DFT results

Crystal  Symmetry  Functional  Result  experimental value
VCuTl2Cl6  P-3m1  r²SCAN+U+rVV10 shifted to the HSE06 gap  n⊥c (λ = 589 nm) 1.81; refractive index along the c axis at 589 nm 2.45  -
rankinite (tricalcium disilicate)  -  r²SCAN shifted to the HSE06 gap  refractive index n at 57° from [100] (λ = 589 nm) 1.66; nb(589 nm) 1.67; RI at 589 nm (28° from the c axis) 1.67  refractive index 1.644 (rankinite, at 589 nm, biaxial crystal)
SnTlNaBr6  P-31c  r²SCAN+rVV10 shifted to the HSE06 gap  n⊥c (λ = 589 nm) 2.14; refractive index along the c axis at 589 nm 2.15  -
YSmRb2Se4  P2/m  r²SCAN+rVV10 shifted to the HSE06 gap  refractive index n for 589 nm light polarised normal to (001) 2.31; nb(589 nm) 2.46; refractive index for 589 nm light polarised parallel to the a-axis 2.46  -
C6H12MgO14P2  P-1  r²SCAN+rVV10 shifted to the HSE06 gap  RI at 589 nm (42° from the c axis) 1.52; refractive index n at 45° from [100] (λ = 589 nm) 1.64; refractive index at 589 nm in a direction 23° from the b axis 1.76  -
CsNaHgSe2  Cmme  r²SCAN+rVV10 shifted to the HSE06 gap  refractive index for 589 nm light polarised parallel to the a-axis 2.13; nb(589 nm) 2.44; refractive index along the c axis at 589 nm 2.35  -
MnTlCl4  Cccm  r²SCAN+U+rVV10 shifted to the HSE06 gap  refractive index for 589 nm light polarised parallel to the a-axis 1.83; nb(589 nm) 1.78; refractive index along the c axis at 589 nm 1.67  -
LuFe2O4  Pm  r²SCAN+U shifted to the HSE06 gap  refractive index for 589 nm light polarised parallel to the a-axis 1.53; principal refractive index at 589 nm (axis nearly normal to the ab plane) 2.26; refractive index at 589 nm in a direction 5° from the b axis 2.46  -
C6H5Cl3Se  P-1  r²SCAN+rVV10 shifted to the HSE06 gap  refractive index at 589 nm in a direction 4° from the b axis 2.12; n (λ = 589 nm, E nearly ⊥ bc) 2.17; principal refractive index at 589 nm (axis nearly normal to the ab plane) 2.23  -
MnN2Cl2  C2/m  r²SCAN+rVV10 shifted to the HSE06 gap  RI at 589 nm (40° from the c axis) 1.63; nb(589 nm) 1.65; refractive index n at 33° from [100] (λ = 589 nm) 1.71  -
IrRbS2  R3m  r²SCAN shifted to the HSE06 gap  n⊥c (λ = 589 nm) 3.18; refractive index along the c axis at 589 nm 2.54  -
MoBa2O5  I4mm  r²SCAN shifted to the HSE06 gap  n⊥c (λ = 589 nm) 2.01; refractive index along the c axis at 589 nm 1.93  -
RbTi2P3O12  R-3c  r²SCAN shifted to the HSE06 gap  n⊥c (λ = 589 nm) 1.86; refractive index along the c axis at 589 nm 1.90  -
ReMgLaO6  P312  r²SCAN shifted to the HSE06 gap  n⊥c (λ = 589 nm) 2.32; refractive index along the c axis at 589 nm 2.35  -
AlCuBr3Cl  P1  r²SCAN+rVV10 shifted to the HSE06 gap  RI at 589 nm (23° from the c axis) 1.84; refractive index at 589 nm in a direction 42° from the b axis 1.86; refractive index n at 56° from [100] (λ = 589 nm) 1.87  -
Bi2Au3KCs2  R-3m  r²SCAN+rVV10 shifted to the HSE06 gap  n⊥c (λ = 589 nm) 4.54; refractive index along the c axis at 589 nm 4.57  -
Ag3InGa8Se14  Cm  r²SCAN+rVV10 shifted to the HSE06 gap  principal refractive index at 589 nm (axis nearly normal to the ab plane) 2.89; nb(589 nm) 2.90; refractive index n at 6° from [100] (λ = 589 nm) 2.92  -
C5H12O4  I-4  r²SCAN+rVV10 shifted to the HSE06 gap  n⊥c (λ = 589 nm) 1.59; refractive index along the c axis at 589 nm 1.57  -
Na2BaThTe4  P2/m  r²SCAN+rVV10 shifted to the HSE06 gap  refractive index n at 45° from [100] (λ = 589 nm) 2.73; nb(589 nm) 2.94; RI at 589 nm (25° from the c axis) 2.96  -
C13H16N2O6S  P1  r²SCAN+rVV10 shifted to the HSE06 gap  RI at 589 nm (34° from the c axis) 1.58; refractive index at 589 nm in a direction 6° from the b axis 1.80; refractive index n at 23° from [100] (λ = 589 nm) 1.83  -
SrCoC2O6  P-1  r²SCAN+U shifted to the HSE06 gap  refractive index n for 589 nm light polarised normal to (001) 1.58; refractive index at 589 nm in a direction 6° from the b axis 1.77; refractive index n at 23° from [100] (λ = 589 nm) 1.77  -
Cd3AsCl3  Pnma  r²SCAN+rVV10 shifted to the HSE06 gap  refractive index for 589 nm light polarised parallel to the a-axis 2.28; nb(589 nm) 2.31; refractive index along the c axis at 589 nm 2.33  -
VCa2N3  C2/c  r²SCAN shifted to the HSE06 gap  RI at 589 nm (40° from the c axis) 2.67; nb(589 nm) 2.70; refractive index n at 38° from [100] (λ = 589 nm) 2.77  -
ordered Sr0.75Ca0.25ClF  P4mm  r²SCAN shifted to the HSE06 gap  n⊥c (λ = 589 nm) 1.70; refractive index along the c axis at 589 nm 1.68  -
Cu2Sr4BaN4  P4/ncc  r²SCAN shifted to the HSE06 gap  n⊥c (λ = 589 nm) 2.57; refractive index along the c axis at 589 nm 3.77  -
PdLi2O2  Immm  r²SCAN shifted to the HSE06 gap  refractive index for 589 nm light polarised parallel to the a-axis 2.30; nb(589 nm) 2.03; refractive index along the c axis at 589 nm 2.26  -
La9Ni5O19  Fmm2  r²SCAN+U shifted to the HSE06 gap  refractive index for 589 nm light polarised parallel to the a-axis 2.70; nb(589 nm) 2.78; refractive index along the c axis at 589 nm 2.18  -
ScGeSbO6  P42nm  r²SCAN shifted to the HSE06 gap  n⊥c (λ = 589 nm) 1.96; refractive index along the c axis at 589 nm 2.06  -
Ca3P4O13  C2/c  r²SCAN shifted to the HSE06 gap  RI at 589 nm (53° from the c axis) 1.63; nb(589 nm) 1.64; refractive index n at 35° from [100] (λ = 589 nm) 1.66  -
KGdS2O8  P-1  r²SCAN shifted to the HSE06 gap  refractive index at 589 nm in a direction 24° from the b axis 1.59; refractive index n at 46° from [100] (λ = 589 nm) 1.60; refractive index n at 47° from [100] (λ = 589 nm) 1.61  -
Ca2Fe3O8  P-1  r²SCAN+U shifted to the HSE06 gap  refractive index at 589 nm in a direction 51° from the b axis 2.10; RI at 589 nm (46° from the c axis) 2.60; refractive index n at 38° from [100] (λ = 589 nm) 2.99  -
AuBaSbSe3  P21/m  r²SCAN+rVV10 shifted to the HSE06 gap  refractive index for 589 nm light polarised parallel to the a-axis 3.78; refractive index n for 589 nm light polarised normal to (001) 3.83; nb(589 nm) 3.95  -